Simulation summary

wurtzite ZnO, 180° DW, (213̄0) wall plane, V_O at the wall, IDB* inversion domain boundary, kinks every 2½ unit cells, wall step by motion of these kinks, defect charge +2, 1 defect per 89 Å² of wall / r2SCAN+rVV10 (remark: not checked against measurements; uncorrected for its images' field, which can attract the wall) / E_a for the wall step through the defect, easier direction: 0.157 eV / ΔE‡ of the domain-wall step through the defect, harder direction: 0.160 eV / largest overall uphill energy for the domain wall to get past the defect, easier of the two directions: 0.751 eV / ΔE_barrier for the DW to pass the defect, overall, harder direction: 0.823 eV
an SnS-type monolayer of SnSe, at +4% strain along the armchair axis with the other axis held, uniform polarization reversal at fixed lattice / LDA (remark: not checked against measurements) / polarization switching barrier: 14.62 meV per 4-atom cell
CF₃ adsorbed on the clean C54 TiSi₂(001) surface, intact molecule, surface coverage 0.64 nm^-2 / optB88-vdW (remark: not checked against measurements; the thin slab distorts; the surface is metastable, as it has a lower form) / E_slab+ads − E_slab − E_ads,free: -2.77 eV
otherwise bare Si(001)-(2×1) strained −3.0% in plane, reaction SiH2Cl* → SiHCl* + H* (decomposition of an adsorbed fragment; the group's H moves to a surface Si atom that is two bonds from its site, and its Si atom bonds to a surface Si atom that is two bonds from its site) at the two atoms of one dimer (Si-SiH2Cl and Si-Cl), in-plane supercell area 2.22 nm² / transition-state theory on HSE06-D3(BJ)//r2SCAN+rVV10 (remark: r2SCAN+rVV10 missed its lab check on barriers; a state with two lone dangling bonds may have a lower, spin-polarized form; the saddle may be that of another motion) / log10(k/s⁻¹) at 400 °C: 3.5 / log10(k/s⁻¹) at 600 °C: 5.6 / log10(k/s⁻¹) at 800 °C: 6.8 / log10(k/s⁻¹) at 1000 °C: 7.7
amorphous mixed oxide of indium, gallium and zinc in the atomic proportions 2:2:1, O atom (bonded to 1 In and 2 Ga; 3.40 Å from the defect) at interstitial H (charge -1; as H on metal; nearest metals Ga at 1.7 Å, Zn at 1.8 Å, Zn at 2.7 Å, Ga at 3.0 Å and Ga at 3.1 Å) / r²SCAN (remark: such values missed their lab check; a learned potential made the glass; usually not the lowest form at this charge) / nuclear quadrupole coupling constant C_Q of ¹⁷O: -5.71 MHz / electric field gradient asymmetry parameter: 0.89
CF₃C(O)CC(O)CF(O)O on Cu(111) / rev-vdW-DF2 (remark: this method missed its lab check) / formation energy (gas-phase reference states: H₂O, CH₄, HF, H₂): 10.93 eV
amorphous Si₂N₂O substrate exposing 1.7 NH₂, 3.4 OH and 3.4 NH sites per square nanometer, reaction N-H* + Si3H8 → N-SiH2(SiH3)* + SiH4, supercell area 1.18 nm², p_gas = 10 Pa / transition-state theory on optB88-vdW//r2SCAN+rVV10 (remark: r2SCAN+rVV10 missed its lab check on sticking probabilities; its edge-sharing tetrahedra may be unusually reactive; one patch of a glass that a learned potential made; the slab has a lower form; with estimated vibrations) / log10 of the first-order rate constant for reaction of the adsorbed species, in s⁻¹, at 250 °C: -3.8
tetragonal (P42/nmc) Hf₀.₅Zr₀.₅O₂:Bi with Bi at a cation-site fraction of 18.8% and compensating V_O at an O-site fraction of 4.69%, 0 GPa, Hf₁₃Zr₁₃Bi₆O₆₁ quasirandom supercell, single configuration / LDA (remark: the same calculation in r2SCAN+rVV10 missed its lab check; the tetragonal cell is distorted, and is tetragonal only on average) / ⟨ε^S⟩, static relative permittivity: 36.8 / minimum principal value of the static relative permittivity tensor at fixed strain: 32.9 / intermediate principal static dielectric constant at constant strain: 35.9 / highest principal static relative permittivity at constant strain: 41.7
a-InGaO (In:Ga = 2:1), O atom (of a hydroxyl; neighbours Ga at 1.97 Å (which has 4 O), In at 2.32 Å (4 O), In at 2.41 Å (6 O); H at 1.006 Å; 1.01 Å from the defect) at interstitial H (charge -1; as a hydroxyl; nearest metals Ga at 2.4 Å, In at 2.4 Å, Ga at 2.4 Å, In at 2.7 Å and Ga at 2.7 Å) / r²SCAN (remark: such values missed their lab check; a learned potential made the glass; the structure isn't a minimum in HSE06; metals trap two of the electrons, and in HSE06 such forms are almost never as stable as charge +1) / nuclear quadrupole coupling constant C_Q of ¹⁷O: -3.75 MHz / electric field gradient asymmetry parameter: 0.72
the reaction CH2NC(CH3)NCH2* → CH2NC(CH3)NCH* + H* on Ni-terminated δ-Ni2Si(100) (axes b < a < c) / RPBE//rev-vdW-DF2 (remark: not checked against measurements) / reaction energy relative to isolated adsorbed species, without coadsorbate interactions: 0.42 eV
loss of one H atom from adsorbed CH₃C(CH₃)CH₃ to the surface, forming CH₃C(CH₂)CH₃* and H*, on Al-terminated RuAl(100) / harmonic transition-state theory on RPBE//rev-vdW-DF2 / log10 of the rate constant of the forward reaction in s⁻¹ at 200 °C: -0.2 / log10 of the rate constant of the forward reaction in s⁻¹ at 300 °C: 2.2 / log10 of the rate constant of the forward reaction in s⁻¹ at 400 °C: 3.9 / log10 of the reverse rate constant in s⁻¹ at 300 °C, per site at unit coverages: 4.8
the gas-phase dissociative ionization e⁻ + InH3(CO) → InH2(CO) + H⁺ + 2 e⁻ / CCSD(T)//ωB97X-D3(BJ) (remark: not checked against measurements) / 0 K thermochemical threshold energy: 16.69 eV